Calculated properties

crystal & space group & system & theory & maximum site-projected spin moment [Bohr magnetons] \\
\hline
In3AlSe6 (indium aluminum selenide) & Cm, monoclinic & mercury dopant on an indium site (HgIn) (4-fold site), on 1 of 12 sublattice sites & r2SCAN+rVV10 & 0.152 \\